{"compound": "Na6CSe", "space_group": "P-6m2", "method": "GGA-PBEsol", "lattice parameter a [angstrom]": 4.861, "lattice constant c [angstrom]": 8.741, "density [g cm⁻³]": 2.125, "average nearest-neighbor distance [angstrom]": 2.658}
{"compound": "chalcopyrite BeSnAs2", "system": "+0.5% uniaxial deformation along [110]", "method": "GGA-PBEsol", "lattice parameter a [angstrom]": 5.593, "lattice constant c [angstrom]": 11.23, "density [g cm⁻³]": 5.249, "average nearest-neighbor distance [angstrom]": 2.347, "d_min(As–first shell) [angstrom]": 2.257, "maximum first-shell As–neighbour separation r_max [angstrom]": 2.261}